Simulation summary

rhombohedral AuBi₂Te (112̄0) in R3̄m, No. 166, 4.2 Å film / SOGGA / E_vac − E_F: 3.8 eV
YZrAs in I4/mmm / PET-OMAD-S (machine-learned potential) (remark: without LO-TO splitting) / highest optical phonon frequency at Γ: 235 cm⁻¹
Fr2ZnSe2 in Ibam, Ga substituting for Zn, 1 in 6 / r²SCAN / substitution energy E_sub: 1.2 eV
Au2Al, (110) film, about 8 Å thick, with Ga for the outermost Al / HSEsol / E_vac − E_F: 4.7 eV
monoclinic CdZn₄S₂Te₃ (0 1 0) in Cm, No. 8, 8.3 Å film / r²SCAN / surface energy σ: 0.3 J m⁻²
HfMoSn₂Se₈, Bi-for-Sn substitution in a sheet, 1 in 6 / r²SCAN (remark: doubtful: a reported test of magnetic order or of stability may not show what is said of it) / D(E) averaged from about 0.4 eV below to about 0.4 eV above E_F: 0.256 states/eV per atom
monoclinic Ta₂Nb₂CN₃ in Cm, No. 8, Bi-for-Nb substitution (next to 2 C and 4 N), 25% Bi / r²SCAN / D(E) averaged from about 0.4 eV below to about 0.4 eV above E_F: 0.336 states/eV per atom
tetragonal Mg₄TiPt₅ in P4/mmm, No. 123 / GGA-PBEsol / second-order elastic constant C33: 187.1 GPa / second-order elastic constant C44: 88.20 GPa / isotropic Poisson ratio (VRH): 0.299 / speed of sound (longitudinal, polycrystalline): 4.340 km/s / transverse acoustic velocity v_T in polycrystalline form: 2.325 km/s / Debye temperature from elastic constants: 311.2 K
ellisite (Tl₃AsS₃) in R3m, No. 160 / GGA-PBEsol (remark: doubtful) / average ε_∞: 11.37 / n_avg (long-wavelength limit, mean over directions): 3.372
orthorhombic Fr₂TeS₂ (1 1 0) in Cmc2₁, No. 36, 12.8 Å film / TASK / CBM depth below vacuum: 1.0 eV
cubic NbMnFeAl in F4̄3m, No. 216 / DFT-LDA / magnetization M: 0.2 Bohr magnetons per atom
tetragonal Au₄Ag₃Al in P4/mmm, No. 123, neutral Al on the Au site (12-fold site), 32-atom cell, from the pure elements / GGA-PBEsol / ΔE_f: -0.4 eV
Mo2CoAl9 in P1, neutral Al-on-Mo antisite (next to 9 Al and 3 Co), 36-atom cell, from the pure elements / HSE (remark: doubtful: it includes the strain energy of another functional's geometry) / ΔE_f: -1.9 eV
tetragonal Ba₂IrAgN in P4/mmm, No. 123 / HSE / D(E) averaged from about 0.4 eV below to about 0.4 eV above E_F: 0.336 states/eV per atom
monoclinic CsRb₃Ag₂PAs in Pm, No. 6 / HSE / theoretical energy gap: 1.6 eV
cubic V₆CoPd in Pm3̄, No. 200 / optB88-vdW / theoretical energy gap: 0.0 eV
orthorhombic Te₂Br in Pnma, No. 62, Cl-for-Br substitution (site 2 of 2), 1 in 16 / DD-r²SCANH / theoretical largest energy gap near the Fermi level: 0.829 eV / theoretical gap between the highest occupied and lowest unoccupied levels: 0.829 eV; vs experiment: undoped Te2Br (phase not stated): optical gap 0.6 eV (powder, diffuse reflectance)
triclinic Cd₂Zn₄STe₅ in P1, No. 1 / GGA-PBEsol / unit-cell edge length a: 4.316 Å / b: 7.475 Å / lattice constant c: 11.40 Å
zircon-type LuVO₄, Ag-for-Lu substitution, 1 in 6 / r²SCAN+D3(BJ)-ATM / total spin moment per cell: 0.000 μB / maximum spin magnetic moment on a single atom: 0.373 μB
monoclinic Ta₅NbW₃Ru₃ in Pm, No. 6, neutral Ta on the Ru site (site 3 of 3), 24-atom cell, from the pure elements / GGA-PBEsol / ΔE_f: 0.8 eV
NaLi4NBr2 in R-3m, (11-20) surface, 7.6 Å film / r²SCAN+D3(BJ)-ATM / theoretical energy gap: 1.7 eV
monoclinic W₂AlGaSe₈ in Cm, No. 8 / HSE (remark: doubtful: it includes the strain energy of another functional's geometry) / mixing enthalpy with respect to C2/m WAlSe₄ and C2/m WGaSe₄: -0.134 meV/atom
BaMnP2Se8 in P-3, (10-10) surface, 10.5 Å film / HSE / maximum spin magnetic moment on a single atom: 3.869 μB
tetragonal Ag₂InBS₄ (1 0 0) in I4̄, No. 82, 5.5 Å film / GGA-PBEsol / CBM depth below vacuum: 4.6 eV
cubic IrRhZnSn in F4̄3m, No. 216 / GGA-PBEsol / bulk modulus B: 208 GPa
Ag2CdSiS4 in I-42m, (100) surface, 11.0 Å film / SCAN+rVV10 / CBM depth below vacuum: 5.0 eV
TiAu4 in I4/m, Hf substituting for Au, 6.25% Hf / r²SCAN / unit-cell edge length a: 6.546 Å / lattice constant c: 4.020 Å / average nearest-neighbor distance at the 12-coordinate dopant site: 2.909 Å / relative change in volume per atom: 1.608 %
orthorhombic La₂Cu₃AuAs₄ in C222, No. 21, Sb-for-As substitution (site 3 of 3), 1 in 12 / GGA-PBEsol / unit-cell edge length a: 6.225 Å / b: 6.253 Å / lattice constant c: 9.727 Å / average nearest-neighbor distance at the 5-coordinate dopant site: 2.694 Å / relative change in volume per atom: 1.508 %
tetragonal Ba₂S in P4/nmm, No. 129, neutral vacancy on the Ba sublattice (5-fold site), 24-atom cell / r²SCAN / D(E) averaged from about 0.4 eV below to about 0.4 eV above E_F: 0.647 states/eV per atom
Ga2GeO5 in Pnnm, Ta substituting for Ge, 1 in 4 / r²SCAN / unit-cell edge length a: 8.199 Å / b: 8.402 Å / lattice constant c: 5.928 Å / average nearest-neighbor distance at the 4-coordinate dopant site: 1.861 Å / relative change in volume per atom: 3.883 %
tetragonal YRu₄P₂ (0 0 1) in P4₂/mnm, No. 136, 9.4 Å film / HSE / E_vac − E_F: 4.2 eV
cubic Mn₁₁Si₅ in Pm3̄m, No. 221 / r²SCAN / D(E) averaged from about 0.4 eV below to about 0.4 eV above E_F: 0.606 states/eV per atom / DOS spin polarization near E_F: -54.83 % / maximum spin magnetic moment on a single atom: 1.756 μB